DFT results

Q: What does PBE+D3(BJ) give for a neutral Li interstitial in β-Si3N4 (P63/m) (28-atom cell, Si-rich) (remark: doubtful: it includes the strain energy of another functional's geometry)?
A: The ΔEf is 1.68 eV.

Task: estimate the PBE result for a sheet of NbWS2Se2 (remark: doubtful).
Answer: density of states within about 0.4 eV of the Fermi energy 0.471 states/eV per atom

Task: estimate the TPSS result for B substituting for N (BN) (site 1 of 3) in rhombohedral Hf4N3 (R3m) (B doping level: 16.7%) (remark: doubtful: the average over energy may be far from the value at the Fermi level itself, and can even change the other way).
Answer: density of states within about 0.4 eV of the Fermi energy 0.517 states/eV per atom

Task: estimate the PBEsol result for monoclinic Sn6Ge8Si3C3 (Pm).
Answer: ρ 5.376 g/cm³, average nearest-neighbor distance ⟨dNN⟩ 2.295 angstrom, lattice constant a 6.822 angstrom, b lattice parameter 3.944 angstrom, c-axis length 16.39 angstrom and β (conventional cell) 97.92 degrees

Task: estimate the GFN1-xTB (tight binding) result for rhombohedral ordered InP0.8As0.2 (R3m).
Answer: Voigt–Reuss–Hill shear modulus 22.42 GPa, VRH-averaged elastic modulus E 60.27 GPa, c11 99.11 GPa, c12 49.77 GPa, c13 44.40 GPa and c33 105.2 GPa

Task: estimate the PBE+D3(BJ) result for rhombohedral WSSe (R3m).
Answer: electron effective mass 0.49 m0

Task: estimate the MS2 result for a (110) slab of B2 CoGa (d_slab = 6.1 Å).
Answer: density of states within about 0.2 eV of the Fermi energy 0.755 states/eV per atom

Task: estimate the PBEsol result for a (010) slab of orthorhombic ordered Hf0.5Ti0.5Si2 (Amm2) (d_slab = 5.4 Å).
Answer: workfunction 4.54 eV

Q: What does PBE give for the (110) surface of Co2AgCu (P4mm) (3.8 Å film)?
A: The density of states within about 0.2 eV of the Fermi energy is 0.931 states/eV per atom, the degree of spin polarisation around EF is -66.62 % and the largest local spin magnetic moment μ_spin is 1.902 μ_B.

Task: estimate the PBEsol result for a (10-11) slab of rhombohedral Ni2Cu3 (R-3m) (d_slab = 8.6 Å).
Answer: workfunction 4.81 eV

Q: What does PET-OMAD-S (machine-learned potential) give for a (11-20) slab of rhombohedral CdGePAs (R3m) (d_slab = 6.2 Å)?
A: The γ_surf is 0.52 J/m².

Q: What does r2SCAN give for S substituting for Cl (SCl) (site 2 of 4) in monoclinic KFeCl4 (P21/c) (1/16 substitution)?
A: The lattice constant a is 7.336 angstrom, the b lattice parameter is 9.987 angstrom, the c-axis length is 11.89 angstrom, the d_avg (doped site to nearest atom) is 2.153 angstrom and the volume change per atom is -0.716 %.

Q: What does PBEsol give for F substituting for O (site 1 of 3) in RuIr3O8 (Cmmm) (12.5% F)?
A: The lattice constant a is 6.459 angstrom, the b lattice parameter is 6.328 angstrom, the c-axis length is 6.317 angstrom, the avg. dopant–NN distance (3 neighbors) is 2.083 angstrom and the volume change per atom is 2.198 %.

Task: estimate the PBE result for rhombohedral ordered Si0.5Sn0.5 (R3m).
Answer: density of states within about 0.4 eV of the Fermi energy 0.191 states/eV per atom

Q: What does r2SCAN give for a (010) slab of marcasite-type FeSe2 (Pnnm) (d_slab = 14.5 Å) (remark: doubtful)?
A: The CBM depth below vacuum is 4.85 eV.

Task: estimate the HSE06@PBE result for monoclinic Ge2BiSb3Te8 (Pm) (remark: doubtful: the step to a band edge, which was taken from another method's bands, may not hold here).
Answer: calculated band gap 0.45 eV